Computed values

When an N atom (bonded to 3 Si at 1.72 to 1.75 Å; 0.0 Å from the defect's centre; 0.2 Å into the Si0.75Ge0.25 from the interface) at an N dangling bond (backed by two Si) (charge 0; spin moment 1 μB; 0.2 Å into the Si0.75Ge0.25 from the interface) in a stack of nitrided SiO2 on Si0.75Ge0.25(110) coherently strained to Si is calculated with PBEsol ΔSCF on HSE06 geometries (remark: atoms' shifts narrowly missed their lab check; one small model of the interface; the mean of any spin-split line; the defect has rebonded away from its first site), the N 1s core-level shift relative to the same atom in the defect-free structure is 0.08 eV.

We ran HSE06+D3(BJ)//r²SCAN+rVV10 on Zn_2 cluster on the hydroxylated (-111) surface of monoclinic HfO2 with 2.3 nm⁻² terminal OH and 2.3 nm⁻² bridging OH (before reaction with the surface) (remark: the same calculation in r2SCAN+rVV10 missed its lab check; the heaped form may be barely stable, or a saddle) and found that its E(heaped or upright) − E(flat-lying) is 0.29 eV.

We ran PBEsol on rescaled r²SCAN geometries on cleavage through a sheet of Cd on Rh sites in the (111) plane of Rh (Fm-3m) (4.0 Cd per nm² or 1 per 4 primitive cells of the plane, neutral cell, cut between atomic planes 2.19 Å apart) (remark: the same calculation in r2SCAN missed its lab check; may be of another magnetic state) and found that its change in relaxed cleavage energy per cadmium atom (energy of segregation from the crystal to the cleaved surface, negative means embrittlement) is -1.26 eV and its relative change in relaxed cleavage energy compared with the pristine crystal is -16.6 %.

We ran HSE06 ΔSCF on r²SCAN geometries on an In atom (neighbours O at 2.06, 2.11, 2.14, 2.15 and 2.19 Å; nearest metal Zn at 3.12 Å) in In-Ga-Zn oxide (amorphous, 5:1:6 metal atomic ratio) (non-defective cell, melt-quench realization 5) (remark: not checked against measurements; a learned potential made the glass) and found that its E_B(In 3d) − ⟨E_B(In 3d, defect-free film)⟩ is -0.13 eV.

We ran r²SCAN ΔSCF on r²SCAN+rVV10 geometries on a surface W atom (bonded to 10 W, and to Cl and Ti of the adsorbate; 0.1 Å above the adsorbate-free surface's top heavy atom; one of 3 alike) beside the adsorbed product of the step TiCl4 → TiCl3* + Cl* on bare W(110) slab (surface concentration Γ = 0.88 nm⁻²) (remark: its lab check passed, but had no case like this; the product may have lower forms) and found that its W 4f7/2 core-level binding energy relative to E_F (calibrated against one experimental peak) is 31.29 eV, its W 4f7/2 core-level shift with respect to the substrate line is -0.10 eV, its initial-state component of the W 4f7/2 binding energy shift with respect to the substrate line is 0.02 eV and its final-state (screening) contribution to the W 4f7/2 binding energy shift from the substrate line is -0.12 eV.

When the gas-phase ligand exchange Ti(N(CH3)2)3Cp + AlH3 → TiH(N(CH3)2)3 + AlH2Cp is calculated with transition-state theory with Eckart tunneling on PBE0-D3(BJ)//ωB97X-D3(BJ) (remark: not checked against measurements), the log10 k at 100 °C (high-pressure limit, k in cm³ molecule⁻¹ s⁻¹) is -15.3, the log10 k at 200 °C (high-pressure limit, k in cm³ molecule⁻¹ s⁻¹) is -14.8, the log10 k at 300 °C (high-pressure limit, k in cm³ molecule⁻¹ s⁻¹) is -14.7 and the log10 k at 400 °C (high-pressure limit, k in cm³ molecule⁻¹ s⁻¹) is -14.6.

When BH3 adsorbed on Mo(110) precovered with 2.3 acac per nm² (1.75 nm² cell, acac: acetylacetonate) is calculated with RPBE//rev-vdW-DF2 (remark: the same calculation in rev-vdW-DF2 missed its lab check on clean surfaces; the layer has a lower arrangement that the search missed), the chemisorption or physisorption energy (negative if bound) is -2.20 eV.

We ran DFT-r2SCAN on an O atom (bonded to 4 In; 3.32 Å from the defect) at interstitial H (charge -1; as H on metal; nearest metals In at 1.8 Å, In at 2.1 Å, In at 2.8 Å, In at 3.1 Å and In at 3.2 Å) in amorphous In-Zn oxide (In:Zn = 5:1) (remark: not checked against measurements; a learned potential made the glass; usually not the lowest form at this charge; without the cell's charged background, about 0.2 eV higher per unit of positive charge; with the core hole its sign may differ) and found that its O 1s binding energy shift without final-state effects, relative to the O average in the defect-free film is 0.06 eV and its initial-state O 1s core-level binding energy shift relative to the same atom in the defect-free structure is -0.08 eV.

We ran r²SCAN+rVV10 on r²SCAN geometries on cleavage through a sheet of Mn on Cu sites in the (111) plane of copper (Fm-3m) (Mn coverage 6.03 atoms nm⁻² or 1 per 3 primitive 1×1 cells, no net cell charge, cleavage through a 2.06 Å interlayer gap) (remark: the same calculation in r2SCAN missed its lab check) and found that its change in relaxed cleavage energy per manganese atom (energy of segregation from the crystal to the cleaved surface, negative means embrittlement) is -0.13 eV and its relative change in relaxed cleavage energy compared with the pristine crystal is -3.5 %.

When Ir on Zr's site in monoclinic ZrO2 (P21/c) (charge 0, spin 1/2, about C1 symmetry, nucleus: Zr with 7 O at 2.05 to 2.26 Å, 3.2 Å from the atom with the most spin) is calculated with r²SCAN on HSE06 geometries (remark: hardly checked against measurements for such a metal; the isotropic part lacks core polarization; in a test radical the isotropic part was over 25% off the all-electron value), the anisotropic component (A∥ − A_iso)/2 of the ⁹¹Zr hyperfine tensor is -1.47 MHz.

We ran optB88-vdW on rev-vdW-DF2 geometries on an ordered monolayer of the phosphonic acid C6H7O3P (R-PO(OH)2 → RPO3H* + H*, R = phenyl, H* on a surface anion) on uncoated hexagonal La2O3 (0001) (3.74 molecules per square nanometre, with 2 in the computational cell) (remark: this kind of calculation missed its lab check; such changes were mostly too negative; protons moved, so the layer isn't quite the equation's product; includes a rearrangement of the surface) and found that its Φ_coated − Φ_uncoated (step in E_vac at zero band bending) is -0.24 eV.

When the point defect Fe_Y in bixbyite yttrium sesquioxide (6-fold O-coordinated Y site, mean distance 2.28 Å, total magnetic moment 5 μB for q = 0 and 4 μB for q = -1) is calculated with r²SCAN + one-dimensional multiphonon theory with HSE06 coupling (remark: such values missed their lab check badly, and real capture can be far faster), the direct multiphonon electron capture cross-section at 300 K, charge state 0 is 1.2e-16 cm².

When an In atom (bonded to 6 O; to 5 O without the defect; 3.48 Å from the defect) at an O vacancy with one H 2.3 Å away (charge -1; as H on metal; the missing O was bonded to 3 In; the metals nearest to the vacant site are In at 1.5 Å, In at 1.9 Å, In at 2.3 Å, In at 3.1 Å and In at 3.5 Å) in In-Ga-Zn oxide (amorphous, 10:1:1 metal atomic ratio) is calculated with DFT-r2SCAN (remark: not checked against measurements; a learned potential made the glass; it may ionize in a larger cell; metals trap two of the electrons, and in HSE06 such forms are almost never as stable as charge +1; without the cell's charged background, about 0.2 eV higher per unit of positive charge; with the core hole its sign may differ), the In 1s binding energy shift without final-state effects, relative to the In average in the defect-free film is 0.03 eV and the initial-state In 1s core-level binding energy shift relative to the same atom in the defect-free structure is -0.04 eV.

When a free-standing (110) slab of monoclinic (P21/c) Hf0.5Zr0.5O2 with 8 cation layers (hafnium planes alternating with zirconium planes, each surface having 1 oxygen atom(s) per 38 Å² cell replaced with 2 chlorine atoms apiece) is calculated with r²SCAN+rVV10 (remark: not checked against measurements), the specific surface energy (mean of both faces, relative to the crystal and free HCl and H2O at 0 K) is 0.80 J m-2, the energy with respect to the bulk monoclinic (P21/c) phase and isolated HCl and H2O molecules at 0 K is 239.7 meV per cation, the relative energy of the parent bulk polymorph, referenced to bulk monoclinic P21/c is 0.4 meV per cation, the total-energy change per oxygen atom of the bare film replaced by 2 Cl, with uptake of HCl and release of H2O (exothermic if negative) is -2.387 eV, the absolute vacuum-level difference between the two surfaces is 0.14 eV and the ΔIP vs. bare film (bulk VBM reference, mean of both surfaces) is 2.70 eV.

We ran DFT-r2SCAN on InGaZnO4:Mn (R3m, 11.1% substitution on the Ga site, [Mn] = 1.4×10²¹ cm⁻³) (Ga/Zn layer-ordered crystal, periodic neutral dopants, pristine r2SCAN cell, no SOC) (remark: not checked against measurements; the valence band edge is ill-defined) and found that its band centre of the minority-spin Mn d states in the conduction band above the VBM is 4.02 eV, its bottom of the Mn d level in the conduction band in the minority-spin channel, referenced to the valence band maximum is 3.74 eV, its top of the minority-spin Mn d level in the conduction band above the valence band edge is 4.69 eV, its occupation of the minority-spin Mn d state in the CB is 0.0 % and its minority-spin Mn d conduction-band level weight on Mn is 74 %.

When a C atom (in C2H3O2; bonded to 2 O and C) of reacted acetic acid (split into C2H3O2 (on Si) and H (on N)) on adsorbate-free β-Si3N4(10-10) (surface concentration Γ = 0.76 nm⁻²) is calculated with HSE06 ΔSCF on r²SCAN+rVV10 geometries (remark: not checked against measurements; other products may be lower; less sure, as electrons probably drifted into a level that the hole pulls down), the C 1s core-electron binding energy shift (ΔCEBE) relative to C bound to 2 O and C in an isolated AcOH molecule is -0.07 eV.

When Ni migration by the vacancy mechanism in TiN (Fm-3m) (on Ti's site, paired with a vacancy of Ti) is calculated with DFT-r2SCAN, the Bader atomic charge of nickel in the transition-state configuration is 0.51 e, the magnetic moment of Ni at the transition state is 0 μ_B, the relaxation volume ΔV_rel at the transition state is 2.4 Å^3 and the minimum Ni-N distance at the transition state is 1.89 angstrom.

We ran DFT-r2SCAN on a Zn atom (bonded to 4 O; 3.10 Å from the defect) at interstitial H (charge -1; as H on metal; nearest metals Ga at 1.6 Å, Zn at 2.3 Å, Zn at 2.4 Å, Ga at 2.7 Å and Zn at 3.1 Å) in In-Ga-Zn oxide (amorphous, 1:3:2 metal atomic ratio) (remark: such values missed their lab check; a learned potential made the glass; usually not the lowest form at this charge) and found that its ⁶⁷Zn quadrupole coupling constant (C_Q) is 20.4 MHz and its quadrupolar asymmetry is 0.85.

When an O vacancy near the interface of nitrided SiO2 on the polar faces of 4H-SiC (0.4 Å into the amorphous SiO2 from interface 1, the Si face, (0001), of 4H-SiC against nitrided SiO2, total charge +1, reaction: Si-H-Si → Si-Si + H on a nearby anion) is calculated with HISS (remark: one path at one site in one model; not checked against measurements), the forward activation energy is 2.05 eV, the reverse barrier is 1.42 eV and the reaction energy ΔE_r (E_FS − E_IS) is 0.63 eV.

We ran RPBE on tantalum disilicide (P6_222) (C40 phase, under uniaxial tensile stress along [10-10]) (remark: the same calculation in r2SCAN missed its lab check) and found that its ideal strength in tension (first peak of the true stress vs. strain curve) is 22.8 GPa.

When a regular Hf atom (as a self-trapping site) near the interface of amorphous HfO2 on amorphous In3GaZn2O8 (4.0 Å into the amorphous HfO2 from interface 2, at a site bonded to 5 O, Fermi level at the VBM of amorphous In3GaZn2O8) is calculated with DFT-r2SCAN (remark: one site in one model; not checked against measurements), the ΔE_f for charge 0 relative to the neutral site as built is 0.00 eV.

We ran DFT-PBEsol on wurtzite AlN alloyed with Ca and Hf at 16.7% and 16.7% of the cation sites, respectively ((0001) film, equibiaxial strain -3%, one SQS realization (Al32Ca8Hf8N48), lowest unconstrained path found for polarization switching in 48 f.u.) (remark: not checked against measurements) and found that its polarization reversal barrier is 60.0 meV per formula unit.

We ran DFT-r2SCAN on SnO2 (P42/mnm) with V on 4.17% of the Sn sites (1.1×10²¹ cm⁻³) (periodic array of neutral dopants, at the undoped r2SCAN lattice) (remark: not checked against measurements) and found that its mean lattice strain Δa/a on cell relaxation is -0.262 %, its Δc/c upon cell relaxation is -0.235 %, its fractional change in lattice spacing normal to c if the supercell were relaxed is -0.275 %, its relative change in lattice parameter per unit dopant concentration is -2.28 Å^3 and its calculated strain-only band gap change ΔE_g on doping is 0.090 eV.

We ran RPBE on rescaled r²SCAN geometries on O trapped at a vacancy of C in tungsten hemicarbide (P-31m) (lowest-energy V_C site, O coordination: 4 W + 2 C, incl. E_f(V_C), μ_O from H2O with H2 released, μ_C from pure C) (remark: not checked against measurements) and found that its solution energy without ZPE correction is 1.89 eV and its solution energy E_sol with r²SCAN ZPE is 1.72 eV.